First-principles data

DFT (r2SCAN) predicts that the monoclinic TiNb2C2(110) surface (C2/c, #15) (4.4 Å thick film) has an average nearest-neighbor distance of 2.074 Å, a height difference between the highest and lowest nuclei in the film of 3.532 Å and a separation of the closest pair of atoms of 2.007 Å.
DFT (r2SCAN) predicts that the monoclinic MgAu3Zn4(010) surface (C2/m, #12) (5.5 Å thick film) has an average nearest-neighbor distance of 2.652 Å, a height difference between the highest and lowest nuclei in the film of 3.812 Å and a separation of the closest pair of atoms of 2.607 Å.
hybrid DFT (HSE06) gives the orthorhombic ordered Mg0.5Cd0.5S(010) surface (Pmc2_1, #26) (7.0 Å thick film) an average nearest-neighbor distance of 2.432 Å, a height difference between the highest and lowest nuclei in the film of 4.986 Å and a separation of the closest pair of atoms of 2.411 Å.
DFT (r2SCAN) predicts that the trigonal Ga3Al2SbN3As3(10-10) surface (P31m, #157) (15.4 Å thick film) has an average nearest-neighbor distance of 2.112 Å, a height difference between the highest and lowest nuclei in the film of 15.34 Å and a separation of the closest pair of atoms of 1.868 Å.
DFT-PBEsol gives the (010) surface of InAlSe2 (P-1) (20.2 Å film) an average nearest-neighbor distance of 2.547 Å, a height difference between the highest and lowest nuclei in the film of 18.55 Å and a separation of the closest pair of atoms of 2.387 Å.
hybrid DFT (HSE06) gives the (11-20) surface of InGa3BP5 (R3m) (3.8 Å film) an average nearest-neighbor distance of 2.189 Å, a height difference between the highest and lowest nuclei in the film of 2.825 Å and a separation of the closest pair of atoms of 1.871 Å.
DFT (r2SCAN) predicts that the trigonal PdPtGe(11-20) surface (P3m1, #156) (8.1 Å thick film) has an average nearest-neighbor distance of 2.454 Å, a height difference between the highest and lowest nuclei in the film of 6.104 Å and a separation of the closest pair of atoms of 2.419 Å.
DFT-PBEsol gives the tetragonal ordered CoGa0.8Al0.2(110) surface (P4/mmm, #123) (8.0 Å thick film) an average nearest-neighbor distance of 2.414 Å, a height difference between the highest and lowest nuclei in the film of 6.399 Å and a separation of the closest pair of atoms of 2.366 Å.
DFT (r2SCAN) predicts that the monoclinic Ba2Mg6In(100) surface (C2/m, #12) (10.6 Å thick film) has an average nearest-neighbor distance of 3.114 Å, a height difference between the highest and lowest nuclei in the film of 9.044 Å and a separation of the closest pair of atoms of 2.878 Å.
DFT (r2SCAN) gives the tetragonal Cu4Si(110) surface (I4/m, #87) (11.9 Å thick film) an average nearest-neighbor distance of 2.422 Å, a height difference between the highest and lowest nuclei in the film of 10.66 Å and a separation of the closest pair of atoms of 2.346 Å.
DFT-PBEsol predicts that the trigonal Sr3As2(0001) surface (P-3m1, #164) (6.7 Å thick film) has an average nearest-neighbor distance of 3.120 Å, a height difference between the highest and lowest nuclei in the film of 4.038 Å and a separation of the closest pair of atoms of 3.067 Å.
hybrid DFT (HSE06) predicts that the rhombohedral Cs4BeP2(10-10) surface (R-3m, #166) (5.2 Å thick film) has an average nearest-neighbor distance of 2.786 Å, a height difference between the highest and lowest nuclei in the film of 7.432 Å and a separation of the closest pair of atoms of 1.973 Å.
DFT-PBEsol gives a (11-20) thin film of IrRhZn4Si2 (thickness ≈ 8 Å, Pt substituted for the outermost Ir) an average nearest-neighbor distance of 2.421 Å, a thickness between the outermost atoms of 6.201 Å and a nearest-neighbour separation between a substitutional atom and the host film of 2.289 Å.
DFT (r2SCAN) gives the cubic Ra2CaSeO6(110) surface (Fm-3m, #225) (8.8 Å thick film) an average nearest-neighbor distance of 2.059 Å, a height difference between the highest and lowest nuclei in the film of 8.285 Å and a separation of the closest pair of atoms of 1.725 Å.
hybrid DFT (HSE06) predicts that the monoclinic Cs2Pb2STe2(010) surface (C2/m, #12) (13.1 Å thick film) has an average nearest-neighbor distance of 2.995 Å, a height difference between the highest and lowest nuclei in the film of 11.03 Å and a separation of the closest pair of atoms of 2.601 Å.
DFT-PBEsol predicts that the cubic Mn2FeGa(110) surface (Fm-3m, #225) (6.1 Å thick film) has an average nearest-neighbor distance of 2.453 Å, a height difference between the highest and lowest nuclei in the film of 4.160 Å and a separation of the closest pair of atoms of 2.372 Å.